Computed values

- Ag$_3$Pt [Pm$\bar{3}$m]: r²SCAN optical reflectivity R at 450 nm 45 %, optical reflectivity R at 550 nm 59 %, optical reflectivity R at 633 nm 64 %, optical reflectivity R at 650 nm 65 %
- NbTiBiO$_6$ [P1]: r²SCAN electron DOS mass m$_{de}$ 4.1 m₀, effective conduction band density of states (300 K) 2.1e+20 cm⁻³, E$_{CB2}$ − E$_{CB1}$ 0.18 eV, hole effective mass m$_h$* 1.7 m₀, hole DOS effective mass 4.7 m₀, effective valence band density of states (300 K) 2.5e+20 cm⁻³
- Ga$_2$Pb$_3$Cl$_8$ [C2/m]: r2SCAN+rVV10 per-atom electron population of the occupied Pb(6s) states 2.0, occupied Pb 6s band center relative to the valence band maximum -6.90 eV, per-atom electron population of the occupied Pb(6p) states 1.2, per-atom electron population of the occupied Ga(4s) states 1.9, occupied Ga 4s band center relative to the valence band maximum -2.91 eV, per-atom electron population of the occupied Ga(4p) states 0.8
- Sc3PdPt2 [P-3m1]: r²SCAN 11 component of the elastic stiffness tensor in Voigt notation 204 GPa, 12 component of the elastic stiffness tensor in Voigt notation 113 GPa, 13 component of the elastic stiffness tensor in Voigt notation 106 GPa, 33 component of the elastic stiffness tensor in Voigt notation 205 GPa, 44 component of the elastic stiffness tensor in Voigt notation 38.6 GPa, 14 component of the elastic stiffness tensor in Voigt notation 7.7 GPa
- Cs$_3$Sb$_2$Br$_6$Cl$_3$ [P$\bar{3}$m1]: r2SCAN+rVV10 zz component of the Sb electric-field-gradient tensor in its principal axis system -4.46 ×10²¹ V/m², η$_Q$(Sb) 0.00, size of the Sb NMR quadrupolar coupling C$_Q$ 58.5 MHz, highest-frequency Sb NQR line 17.6 MHz, zz component of the Br electric-field-gradient tensor in its principal axis system 30.6 ×10²¹ V/m², η$_Q$(Br) 0.00
- ordered Ba$_{0.5}$Sr$_{0.25}$Ca$_{0.25}$Te [P2/m]: r2SCAN+rVV10 band gap pressure coefficient -66.6 meV/GPa, calculated dE_g/d ln V 2.36 eV, calculated volume deformation potential of the minimum direct band gap 2.35 eV, bulk modulus (K) 35.4 GPa
- ordered Sn$_2$SbTe$_{0.5}$Se$_{0.5}$ [Fmm2]: r2SCAN+rVV10 44 component of the elastic stiffness tensor in Voigt notation 7.5 GPa, 55 component of the elastic stiffness tensor in Voigt notation 32.3 GPa, 66 component of the elastic stiffness tensor in Voigt notation 15.3 GPa
- C$_4$H$_{20}$MnN$_4$Te$_2$ [C2/c]: r2SCAN+rVV10 bulk/shear modulus ratio 2.63, longitudinal sound velocity 2.95 km/s, transverse speed of sound 1.48 km/s, average speed of sound 1.66 km/s, Debye temperature (Θ$_D$) 231 K, κ$_{min}$ 0.72 W/mK
- Ga$_2$Pt$_4$HfY [P$\bar{6}$m2]: r²SCAN spectral position of the reflectivity minimum 470 nm, reflectance at the dip 38 %
- EuKSiS$_4$ [P2$_1$/m]: r²SCAN net magnetic moment μ 0.86 μB per atom
- AlPdRh [I4mm]: r²SCAN g(E$_F$) 0.47 per eV per atom
- Ni$_2$Co$_7$Y$_3$ [R$\bar{3}$m]: r²SCAN net magnetic moment μ 0.82 μB per atom
- Sn$_2$HgCa$_4$ [R$\bar{3}$m]: r²SCAN ΔH$_f$ -0.74 eV per atom
- In$_2$Ag$_4$Y$_3$ [C2/m]: r²SCAN per-atom electron population of the occupied Y(4d) states 2.0, occupied Y 4d band centre relative to E$_F$ -2.02 eV, per-atom electron population of the occupied Ag(4d) states 9.7, occupied Ag 4d band centre relative to E$_F$ -5.04 eV, per-atom electron population of the occupied In(5s) states 1.3, occupied In 5s band centre relative to E$_F$ -5.87 eV
- Al$_3$IrY$_4$ [Pmm2]: r²SCAN 11 component of the elastic stiffness tensor in Voigt notation 72.1 GPa, 12 component of the elastic stiffness tensor in Voigt notation 57.0 GPa, 13 component of the elastic stiffness tensor in Voigt notation 58.0 GPa, 22 component of the elastic stiffness tensor in Voigt notation 125 GPa, 23 component of the elastic stiffness tensor in Voigt notation 49.9 GPa, 33 component of the elastic stiffness tensor in Voigt notation 128 GPa
- CsZnCmS$_3$ [Cmcm]: r2SCAN+rVV10 per-atom electron population of the occupied Cs(5p) states 6.0, occupied Cs 5p band center relative to the valence band maximum -7.58 eV, per-atom electron population of the occupied Zn(3d) states 10, occupied Zn 3d band center relative to the valence band maximum -6.17 eV, number of electrons in occupied 6d states per curium atom 2.0, number of electrons in occupied 5f states per curium atom 7.2
- Ti3VFe8 [R3m]: r²SCAN resistivity × MFP, worst axis 13.3 ×10⁻¹⁶ Ω m², current spin polarization 55 %
- TiTlCs$_2$Br$_6$ [P$\bar{1}$]: r2SCAN+U+rVV10 shifted to the HSE06 gap calculated excess of the optical onset over the energy gap 0.30 eV, direct absorption edge (α = 10 μm⁻¹) 4.05 eV, direct optical absorption coefficient α at λ = 589 nm 0.00 per μm, ideal solar cell efficiency for a 0.5 μm thick absorber with direct absorption only 3.2 %
- TaBa$_3$P$_3$O [Pnma]: r2SCAN+rVV10 ΔH$_f$ -1.71 eV per atom
- NiMn$_3$P$_4$ [Pm]: r²SCAN G 109 GPa, Young's modulus 247 GPa, Poisson's ratio (μ) 0.13, calculated density 5.92 g/cm3, bulk modulus (K) 112 GPa, universal elastic anisotropy index 0.19
- CaH$_2$Cl$_6$ [C2/c]: r2SCAN+rVV10 zz component of the Ca electric-field-gradient tensor in its principal axis system -1.66 ×10²¹ V/m², η$_Q$(Ca) 0.41, size of the Ca NMR quadrupolar coupling C$_Q$ 1.64 MHz, highest-frequency Ca NQR line 0.345 MHz, zz component of the H electric-field-gradient tensor in its principal axis system 1.98 ×10²¹ V/m², η$_Q$(H) 0.03
- Ti$_3$HfN [Pmn2$_1$]: r²SCAN (remark: metallic, and in good metals electrons carry most of the heat) bulk/shear modulus ratio 2.31, longitudinal sound velocity 5.61 km/s, transverse speed of sound 2.94 km/s, average speed of sound 3.29 km/s, Debye temperature (Θ$_D$) 392 K, κ$_{min}$ 1.0 W/mK
- La4GaPS2 [P2/m]: r2SCAN+rVV10 average interband contribution to Im(ε) in the 800–2500 nm range 21
- TiCr$_2$O$_5$ [C2/c]: r2SCAN+U per-atom electron population of the occupied Cr(3d) states 4.1, occupied Cr 3d band center relative to the valence band maximum -2.56 eV, per-atom electron population of the occupied Ti(3d) states 1.9, occupied Ti 3d band center relative to the valence band maximum -4.45 eV, per-atom electron population of the occupied O(2p) states 5.0, occupied O 2p band center relative to the valence band maximum -3.84 eV